Simulation summary

At the r2SCAN level, Ir2Se3 (R-3c) shows a ΔEf of -0.33 eV per atom.